Calculated properties

Task: estimate the HSE06 result for Li on As's site in monoclinic As2Se3 (P21/c) (on the 4e site with 3 Se neighbours at a mean 2.42 Å).
Answer: minimum Li–Se interatomic distance in charge state +2 2.58 Å, displacement of Li from the lattice site in charge state +2 1.96 Å, minimum Li–Se interatomic distance in charge state 0 2.59 Å, displacement of Li from the lattice site in charge state 0 1.08 Å, minimum Li–Se interatomic distance in charge state -2 2.49 Å and displacement of Li from the lattice site in charge state -2 0.25 Å